Simulation summary

When rock salt BaS [#225] is calculated with r2SCAN+rVV10 shifted to the HSE06 gap, the direct-transition absorption onset at α = 10 × 10⁴ cm⁻¹ is 3.53 eV, the direct-transition absorption coefficient α(589 nm) is 0.00 per μm and the maximum theoretical PV efficiency for a 0.5-micrometer-thick absorber (direct absorption only) is 2.4 %.

When Nb1 W3 [#123] is calculated with r²SCAN, the imaginary part of the dielectric constant due to interband transitions at 3 eV is 20 and the imaginary part of the dielectric constant due to interband transitions at 5 eV is 22.

We ran r²SCAN on Ba3 In2 Si2 [#71] and found that its E_f is -0.52 eV atom⁻¹.

We ran r²SCAN on Ca1 In4 Mg2 Sr1 [#166] and found that its 450 nm reflectance is 67 %, its 550 nm reflectance is 66 %, its 633 nm reflectance is 61 % and its 650 nm reflectance is 61 %.

When La2 Pt2 Si1 [#71] is calculated with r²SCAN, the absorption cross section per particle volume (C_abs/V) for a small sphere immersed in water, 400 to 700 nm is 17 μm²/μm³ and the absorption cross section per particle volume (C_abs/V) for a small sphere immersed in water, 700 to 1350 nm is 4.8 μm²/μm³.

We ran r2SCAN+rVV10 on Br8 Pb2 Pt1 [#12] and found that its hole effective mass perpendicular to the ab plane is 1.1 m₀, its hole effective mass along the b axis is 1.6 m₀ and its m_h* along a is 8.5 m₀.

When TlCu3S2 [C2/m] is calculated with r²SCAN, the Cu–S nearest-neighbor distance is 2.22 Å and the Tl–S nearest-neighbor distance is 3.24 Å.

When Ni8Pt2Si [C2/m] is calculated with r²SCAN, the Bader partial charge averaged over Ni sites is 0.08 e, the Bader partial charge averaged over Pt sites is -0.54 e and the Bader partial charge averaged over Si sites is 0.44 e.

We ran r²SCAN on V3Cr3Ge2 [R32] and found that its cell volume per atom is 12.6 Å^3/atom.

We ran r2SCAN+rVV10 on K3ZrS3 [C2/m] and found that its conduction-band effective mass is 0.88 m₀.

When LaWO4F [C2/m] is calculated with r²SCAN, the energy separation between the two highest valence bands is 0.10 eV.

We ran r2SCAN+rVV10 on Sr2GaGeP [P21/m] and found that its elastic tensor component C44 is 25.2 GPa, its elastic tensor component C55 is 17.0 GPa, its elastic tensor component C66 is 24.0 GPa, its elastic tensor component C15 is 4.7 GPa, its elastic tensor component C25 is -0.9 GPa and its elastic tensor component C35 is 3.6 GPa.

We ran r²SCAN on O9 Rh2 Sr4 Zr1 [#150] and found that its ratio of bulk to shear moduli (K/G) is 2.13, its speed of longitudinal sound waves is 5.52 km s⁻¹, its transverse sound velocity is 2.97 km s⁻¹, its mean acoustic wave velocity is 3.31 km s⁻¹, its θ_D is 411 K and its minimum lattice thermal conductivity κ_min is 1.1 W/(m K).

We ran r²SCAN on Na4 Np3 S8 Th1 [#166] and found that its Th-site V_zz is 6.71 ×10²¹ V/m², its η of the EFG at Th is 0.00, its magnitude of e²qQ/h at the Th site is 505 MHz and its highest Th NQR frequency is 151 MHz.

We ran r²SCAN on Pd4 Ru1 Ti3 [#123] and found that its imaginary part of the dielectric constant due to interband transitions at 3 eV is 28 and its imaginary part of the dielectric constant due to interband transitions at 5 eV is 9.9.

We ran r²SCAN on Ag4 Ge3 In1 Sr2 [#115] and found that its elastic tensor component C11 is 99.1 GPa, its elastic tensor component C12 is 33.0 GPa, its elastic tensor component C13 is 55.6 GPa, its elastic tensor component C33 is 96.3 GPa, its elastic tensor component C44 is 26.9 GPa and its elastic tensor component C66 is 25.4 GPa.

We ran r²SCAN on Bi1 Cu1 Mo2 O8 [#1] and found that its conduction-band effective mass is 1.40 m₀.

When Cs2MgHgI6 [P1] is calculated with r2SCAN+rVV10, the calculated direct band gap with SOC is 2.37 eV.

When Co2 In4 Zr5 [#55] is calculated with r²SCAN, the largest sphere-integrated spin magnetic moment is 1.17 μ_B, the average spin splitting in the highest 1 eV of occupied states is 0.021 eV, the mean spin splitting ⟨ΔE_s⟩ of the empty bands (lowest 1 eV) is 0.021 eV and the min E(other magnetic orders) − min E(altermagnetic orders) is -0.5 meV per magnetic atom.

When C2 Ge1 N1 Ta4 [#187] is calculated with r²SCAN, the absorption cross section per particle volume (C_abs/V) for a small sphere immersed in water, 400 to 700 nm is 15 μm²/μm³ and the absorption cross section per particle volume (C_abs/V) for a small sphere immersed in water, 700 to 1350 nm is 5.2 μm²/μm³.

We ran r2SCAN+rVV10 on K2NpI2Cl4 [C2/m] and found that its E_f is -1.98 eV atom⁻¹.

When H13 N3 O8 S2 [#5] is calculated with r2SCAN+rVV10, the conduction-band effective mass at 12° from the a axis is 0.53 m₀, the electron m* (∥ b) is 0.54 m₀ and the conduction-band effective mass at 12° from the normal to the (001) plane is 0.55 m₀.

We ran r2SCAN+rVV10 on NaMgInBr6 [P-31c] and found that its density-of-states mass of conduction electrons is 0.56 m₀, its CB effective density of states at room temperature is 1.1e+19 cm^-3, its energy separation between the two lowest conduction bands is 0.18 eV, its hole effective mass is 3.9 m₀, its density of states effective mass of holes is 11 m₀ and its VB effective density of states at room temperature is 8.8e+20 cm^-3.

When Ir3 La7 [#186] is calculated with r²SCAN, the mean atoms-in-molecules (AIM) basin volume for La is 28.2 Å^3 and the mean atoms-in-molecules (AIM) basin volume for Ir is 32.6 Å^3.